compound  space group  case  functional  remark  result
Pt2IrCr3Zr6  Cmmm  -  DFT (PBEsol)  doubtful: it relaxed to a cell whose proportions differ from the given one's by over 8%  calculated band gap 0.00 eV
SnCuPd2  I4/mmm  (010)-plane biaxial strain: -4.5%  hybrid DFT (HSE06)  -  volume 15.2 Å³/atom
AlGa3Te4  Pm-3m  -  HISS  -  calculated band gap 0.00 eV
GaHg2AgSe2S2  Cm  -  MS0  -  formation enthalpy -0.28 eV per atom